YAgSe2 (P-42_1m) was studied in PBE0, where its calculated E_gap equals 2.54 eV.